Computed values

r²SCAN on PBEsol geometries run on Cu (Fm-3m), random substitution of copper by zirconium, defect-to-lattice-site ratio 2.9:100 finished: N(EF) = 0.32 states/(eV atom)